Within r2SCAN, Au5Pt2La4 (P2/m) is found to have a cell volume per atom of 25 Å³/atom. Within r2SCAN+rVV10, Np3PaRb4S8 (R-3m) is found to have a cell volume per atom of 28 Å³/atom.